First-principles data

With r2SCAN+rVV10, we obtain for the etch step (*Si)2(*SiH)Si(NH2) + HBr(g) → (*Si)2(*SiH)SiBr + NH3(g) (HBr replacing NH2) on silicon (100)-(2×1) surface whose dimers each carry one NH2 and one H, with NH2 always on the same side of the row (1.18 nm² slab model) a new Si-Br bond length in the product of 2.28 Å.